Ge1 K1 Nb1 O5 [#2], (110) facet; r²SCAN+rVV10; ionization energy: 6.17 eV